Crystal & Space group & Functional & Bulk modulus [GPa] \\
\hline
Co2PtNi3Si6 & Pm & GFN1-xTB (tight binding) & 120 \\
Mo3 N4 Ta1 & P6̄m2, #187 & GGA-PBEsol & 374 \\
Al1 La2 O6 Y1 & P2₁, #4 & SevenNet-0 (machine-learned potential) & 104 \\
In2PAs & P3m1 & PET-OMAD-S+D3(BJ) (machine-learned potential) & 64 \\